DFT results

LDA gives a 2D form of MoW3S8 (space group R3m) (1L nanosheet) an EA of 4.27 eV.

MACE-MPA-0 (machine-learned potential) gives a neutral O interstitial in ScZnInO4 (space group R3m) (28-atom cell, from the pure elements) an E_f of 0.81 eV.

PBEsol gives the (10-10) surface of ZrSiC2 (space group P63mc) (8.6 Å film) an average nearest-neighbor distance ⟨d_NN⟩ of 1.920 Å, a distance between the top and bottom atomic planes of the slab of 8.292 Å and a minimum atomic pair distance r_min of 1.802 Å.

PBEsol predicts that the (010) surface of Hf3C2N (space group Immm) (9.1 Å thick layer) has an average nearest-neighbor distance ⟨d_NN⟩ of 2.218 Å, a distance between the top and bottom atomic planes of the slab of 6.888 Å and a minimum atomic pair distance r_min of 2.145 Å.

AM05 predicts that the (100) surface of FeCoPd (space group I4mm) (5.6 Å thick layer) has a magnetic moment per atom of 1.72 μ_B/atom.

PBE0@PBE predicts that the (101) surface of Ca4SiGe (space group P4/mmm) (12.3 Å film) has a computed energy gap of 1.85 eV.

PBE predicts that a (10-10) film of Ta2C (about 8 Å thick, with Nb for the outermost Ta) has a work function of 3.28 eV.

HSE06@PBE gives the (101) surface of BaSrCl4 (space group P4/mmm) (4.1 Å film) an E_vac − E_VBM of 8.02 eV.

PBEsol predicts that a neutral oxygen self-interstitial (O(i)) in Ta2O5 (space group Cmmm) (O-rich case, periodic cell with 28 atoms) has an E_f of 0.53 eV.

PBEsol predicts that a slab model of the (110) surface of LiAg2Cd (about 9 Å thick, with zinc in place of the outermost cadmium) has an average nearest-neighbor distance ⟨d_NN⟩ of 2.728 Å, a distance between the outermost atomic planes of 7.577 Å and a d_NN between a substituted site and the rest of the film of 2.684 Å.

PET-OMat-S (machine-learned potential) predicts that HfCoNiSi2 (space group P4/nmm) has a Voigt–Reuss–Hill shear modulus of 83.74 GPa, a VRH-averaged elastic modulus E of 217.5 GPa, an elastic tensor component C11 of 263.4 GPa, an elastic tensor component C12 of 127.0 GPa, an elastic tensor component C13 of 141.4 GPa and an elastic tensor component C33 of 278.9 GPa.

r2SCAN predicts that the (11-20) surface of TiAl (space group P-6m2) (8.5 Å thick layer) (remark: doubtful: it includes the strain energy of another functional's geometry) has a surface energy σ of 1.60 J/m².

LDA gives Tl3VSeS3 (space group R3m) (remark: doubtful: it includes the strain energy of another functional's geometry) a Tl3VSe4–Tl3VS4 mixing energy (I-43m endmembers as reference) of -1.442 meV atom⁻¹.

PBEsol gives ZnCd3Te4 (space group P-43m) an atomic volume of 32.3 Å³/atom.

HSE06 gives the (010) surface of Sc2InN3 (space group Immm) (4.6 Å thick layer) an E_vac − E_VBM of 4.53 eV.

PBE predicts that molybdenum-site antimony (SbMo) in NbMoCN (space group P3m1) (doped with 11.1% antimony) has a density of states N(E) averaged over approximately E_F ± 0.4 eV of 0.407 states/eV per atom.